Calculated properties

| Crystal | Space group | Case | Theory | Remark | Result |
|---|---|---|---|---|---|
| Sn2ZrSSe5 | Cm | freestanding sheet, layer count 2 | HSE06+D3 | doubtful | E_vac − E_VBM 6.53 eV |
| Fe2RhAu | I4/mmm | (100) surface, 5.7 Å film | PBEsol | - | mean nearest-neighbour distance 2.603 Å; slab thickness d between the centres of the outermost atoms 3.868 Å; smallest interatomic separation 2.567 Å |
| Ga4SrO7 | C2/c | oxygen-site arsenic (AsO) (site 4 of 4), 1 in every 14 substituted | r2SCAN | - | a-axis lattice constant 13.87 Å; b-axis length 9.365 Å; unit cell dimension c 5.728 Å; ⟨d_NN⟩ (dopant site, 3-fold coordination) 2.502 Å; atomic volume change ΔΩ/Ω_0 4.120 % |
| PdZrSb(001) slab | Pnma | 4.0-Å-thick slab | r2SCAN | - | density of states N(E) averaged over approximately E_F ± 0.2 eV 1.105 states/eV per atom |
| CuCo3Nb2 | R-3m | neutral copper-on-niobium antisite (CuNb), simulation box of 24 atoms | HSE06 | - | density of states N(E) averaged over approximately E_F ± 0.4 eV 0.446 states/eV per atom; spin polarization near the Fermi level 12.61 %; net magnetic moment of the simulation cell (spin only) 26.32 Bohr magnetons; maximum atom-resolved spin moment 2.074 Bohr magnetons |
| Ni3Sn-type AlLa3(0001) slab | - | 10.7-Å-thick slab | HSE06 | - | E_vac − E_F 3.23 eV |
| Zn4HgS3Se2(100) slab | Imm2 | 3.9-Å-thick slab | r2SCAN | - | surface energy 0.34 J m⁻² |
| GeSbTe3 | P21/m | freestanding sheet, 1-layer slab | HSE06 | - | calculated E_g 0.00 eV |
| Nb2VCN2 | P3m1 | neutral V vacancy (next to 3 C and 3 N), 48-atom cell | r²SCAN+rVV10 | - | density of states N(E) averaged over approximately E_F ± 0.4 eV 0.386 states/eV per atom |
| NaRb5O2Te | P4/mmm | neutral vacancy on the rubidium sublattice (VRb) (12-fold site), simulation box of 36 atoms | HSE06 | doubtful | net magnetic moment of the simulation cell (spin only) 1 Bohr magnetons |
| Co2RuLa(11-20) slab | R3m | 6.2-Å-thick slab | r²SCAN+rVV10 | - | density of states N(E) averaged over approximately E_F ± 0.2 eV 0.654 states/eV per atom; spin polarization near the Fermi level -21.00 %; maximum atom-resolved spin moment 2.077 Bohr magnetons |
| In7As5Sb2 | I-4m2 | - | HSE06 | - | calculated maximum gap around the Fermi energy 0.205 eV; calculated ε(lowest unoccupied) − ε(highest occupied) 0.205 eV |
| La5BaSb6(010) slab | C2/m | 20.8-Å-thick slab | PBEsol | doubtful: the cells may differ in a second way, such as a distortion that only some of them made, so their differences needn't come from the stated change | surface energy 0.93 J m⁻² |
| Ga2Pd7Sc | I4/mmm | palladium-site lithium (LiPd) (4-fold site), 7.14% Li substitution | rSCAN | - | density of states N(E) averaged over approximately E_F ± 0.4 eV 0.255 states/eV per atom |
| Zr2Se3Te | C2/m | neutral vacancy on the tellurium sublattice (VTe), 36 atoms per supercell, pure elements as reference | LDA | doubtful: it includes the strain energy of another functional's geometry | formation energy E_f 2.15 eV |
| FeTa2O6 | C2/m | (010) surface, 7.5 Å film | r2SCAN | - | surface energy 1.01 J m⁻² |